When the reaction OH* + CF3C2H4SH → C3H4F3S* + H2O on SiOCH, modeled as methylated amorphous SiO<sub>2</sub> with 2.8 Si-CH<sub>3</sub> and 1.4 OH per nm² (simulation cell cross-section 1.45 nm²) is calculated with r2SCAN+rVV10 (remark: this method missed its lab check on barriers; one patch of a glass that a learned potential made; the slab may have a lower form), the activation energy from the adsorbed state is 1.67 eV and the apparent activation energy relative to the separated reactants is 0.93 eV.
When the etch step I(g) → I (on its neighbour Si), with the surface's Si-Si parted (the first reaction of I• near the Si-Si chain bond of (*Si)(*SiH)2SiI) on Si(110), with one H on each top Si atom (1.25 nm² cell) is calculated with r2SCAN+rVV10 (remark: this method missed its lab check on barriers; a barrierless path may exist; another bond may react more easily; semilocal DFT tends to lower or remove radicals' barriers), the activation barrier relative to the adsorbed state is 0.21 eV and the E<sub>b</sub>,rev is 0.13 eV.